Calculated properties

formula & system & theory & remark & result \\
\hline
CH$_3$CHCH$_2$/Rh(111) & - & optB88-vdW//rev-vdW-DF2 & the same calculation in rev-vdW-DF2 missed its lab check & adsorption energy (negative if bound) -1.26 eV; formation energy (against CH4(g) and H2(g)) 1.54 eV \\
AlHCl$_2$ on Al-terminated γ-TiAl(110) & - & r²SCAN+rVV10//rev-vdW-DF2 & the same calculation in rev-vdW-DF2 missed its lab check; the slab's lower magnetic state isn't used & adsorption energy (negative if bound) -2.17 eV; formation energy (against Al(s), HCl(g) and H2(g)) -3.85 eV \\
HNMe2 adsorbed on α-quartz SiO2(0001) with 9.7 geminal silanols per nm² & associative (non-dissociative) adsorption at 0.70 nm⁻² & RPA@PBEsol//r²SCAN+rVV10 & the same calculation in CCSD(T)-corrected RPA+rSE missed its lab check & adsorption energy (negative if bound) -0.60 eV \\
adsorbed O$_2$ on Si/Ti-terminated Ti$_5$Si$_3$(0001) & - & r²SCAN+rVV10//rev-vdW-DF2 & the same calculation in rev-vdW-DF2 missed its lab check; run without spin, with rev-vdW-DF2's change with spin added; the program warned about an electronic state; some starts fell apart, so it may be short-lived & adsorption energy (negative if bound) -2.26 eV; formation energy (against H2O(g) and H2(g)) 2.71 eV \\
NH3 adsorbed on Al/Sc-terminated Al3Sc(111) & - & r²SCAN+rVV10//rev-vdW-DF2 & the same calculation in rev-vdW-DF2 missed its lab check & adsorption energy (negative if bound) -1.11 eV \\
acetic acid adsorbed on amorphous HfO2 with 6.7 F per nm² & associative (non-dissociative) adsorption at 0.84 nm⁻² & RPA+rSE@PBEsol//r²SCAN+rVV10 & not checked against measurements; one small patch, and a learned potential made the glass; the surface is metastable, as it has a lower form; at best metastable, as a reacted form is lower in r2SCAN+rVV10; a bond of the surface opens & adsorption energy (negative if bound) -1.53 eV \\
atomic Cl adsorbed on fluorinated bixbyite Y2O3(111), with 9.3 F per nm² & coverage of 0.52 nm⁻² & rev-vdW-DF2//r²SCAN+rVV10 & not checked against measurements; a self-trapped state could be lower; the gap nearly closes, so it's sensitive to the cell and method; one of several forms of this termination & adsorption energy (negative if bound) -1.41 eV; adsorption energy (against half a free Cl2 molecule) 0.00 eV \\
acetic acid adsorbed on θ-TaN(0001), with a full layer of NH in the places of the next N & associative (non-dissociative) adsorption at 1.12 nm⁻² & r²SCAN+rVV10 & not checked against measurements; an idealized termination & adsorption energy (negative if bound) -0.54 eV \\
adsorption structure of BH$_3$ on bare, non-hydroxylated m-ZrO$_2$($\bar{1}$11) & associative (non-dissociative) adsorption at 0.75 nm⁻² & RPBE-D3//r²SCAN+rVV10 & not checked against measurements; counts from the monomer, though the vapour can be largely dimers & adsorption energy (negative if bound) -2.07 eV \\
MeNH2 adsorbed on β-Si3N4(0001) with 6.0 NH2 and 6.0 NH per nm² & associative (non-dissociative) adsorption at 0.67 nm⁻² & rev-vdW-DF2//r²SCAN+rVV10 & not checked against measurements & adsorption energy (negative if bound) -0.29 eV \\
Mo(C$_6$H$_6$)$_2$ on NH-terminated TiN(111), with 1 ML NH in the next-layer N sites & associative (non-dissociative) adsorption at 1.08 nm⁻² & rev-vdW-DF2 & not checked against measurements; an idealized termination & adsorption energy (negative if bound) -0.54 eV \\
BCl3 adsorbed on Cu(111) & - & rev-vdW-DF2 & this method missed its lab check & adsorption energy (negative if bound) -0.41 eV; formation energy (against HCl(g), BH3(g) and H2(g)) -2.82 eV \\
CHF$_3$ on hydroxylated wurtzite ZnO (10$\bar{1}$0) with 3.0 on-top OH, 3.0 bridging OH and 3.0 co-adsorbed H$_2$O molecules per nm² & associative (non-dissociative) adsorption at 0.75 nm⁻² & ωB97M-V//r²SCAN+rVV10 & not checked against measurements & adsorption energy (negative if bound) -0.32 eV \\
N2 adsorbed on Si(100)-(2×1), with one OH and one H on each dimer, and every OH on the same side of the row & coverage 0.85 per nm², intact & ωB97M-V//r²SCAN+rVV10 & not checked against measurements & adsorption energy (negative if bound) -0.14 eV \\
Ru(chd)(CO)3 adsorbed on Ru(0001) precovered with 10.1 O per nm² & 1.59 nm² cell, chd: 1,3-cyclohexadiene & RPBE//rev-vdW-DF2 & the same calculation in rev-vdW-DF2 missed its lab check on clean surfaces & adsorption energy (negative if bound) 1.54 eV; change in adsorption energy from the clean surface (positive if weaker) 2.74 eV \\
atomic F adsorbed on Mo/N-terminated β-Mo2N(001) & - & r²SCAN+rVV10//rev-vdW-DF2 & the same calculation in rev-vdW-DF2 missed its lab check & adsorption energy (negative if bound) -5.29 eV; formation energy (against HF(g) and H2(g)) -1.62 eV \\
SbBr3 adsorbed on hydroxylated α-Al2O3(0001), with 15.3 bridging OH per nm² & coverage 0.73 per nm², intact & rev-vdW-DF2//r²SCAN+rVV10 & not checked against measurements & adsorption energy (negative if bound) -1.31 eV \\
Ti(OiPr)4 adsorbed on bare NiSi(010), in the setting Pnma, whose b is the shortest axis & associative (non-dissociative) adsorption at 0.44 nm⁻² & r²SCAN+rVV10 & not checked against measurements; partly dissociated, with a bond stretched by over 18%; the thin slab distorts; the surface is metastable, as it has a lower form & adsorption energy (negative if bound) -3.59 eV \\
HfI4 adsorbed on bare CoSi2(111), ending in a Si-Co-Si trilayer & coverage 0.91 per nm², intact & r²SCAN+rVV10 & not checked against measurements; at best metastable, as a reacted form is lower in r2SCAN+rVV10 & adsorption energy (negative if bound) -2.42 eV \\
H2S adsorbed on 4H-SiC(0001), with one OH on each top Si atom & coverage 1.02 per nm², intact & RPBE-D3//r²SCAN+rVV10 & not checked against measurements; an idealized termination & adsorption energy (negative if bound) -0.21 eV \\
atomic I adsorbed on Si-terminated PtSi(011) (axes b < a < c) & - & r²SCAN+rVV10//rev-vdW-DF2 & the same calculation in rev-vdW-DF2 missed its lab check & adsorption energy (negative if bound) -2.89 eV; formation energy (against HI(g) and H2(g)) -1.79 eV \\
MoF$_6$ on amorphous Si$_2$N$_2$O with 1.7 NH$_2$/nm², 3.4 OH/nm² and 3.4 NH/nm² & associative (non-dissociative) adsorption at 0.85 nm⁻² & rev-vdW-DF2//r²SCAN+rVV10 & not checked against measurements; one small patch, and a learned potential made the glass; the surface is metastable, as it has a lower form & adsorption energy (negative if bound) -0.45 eV \\
SiH$_4$ on the 2×1 reconstructed Ge(100) surface terminated by one H per dimer atom & associative (non-dissociative) adsorption at 0.78 nm⁻² & HSE06-D3//r²SCAN+rVV10 & not checked against measurements & adsorption energy (negative if bound) -0.32 eV \\
Mo(CH2CHCH2)Cp(CO)2 adsorbed on Mo(110) precovered with 2.9 CH2CHCH2 per nm² & slab area 1.75 × 10⁻¹⁴ cm² per cell & optB88-vdW//rev-vdW-DF2 & the same calculation in rev-vdW-DF2 missed its lab check on clean surfaces; the layer rearranges into a higher form than its reference, and a lower one may exist; an adsorbed state may be short-lived; the search may have missed a lower arrangement of the layer & adsorption energy (negative if bound) -2.46 eV \\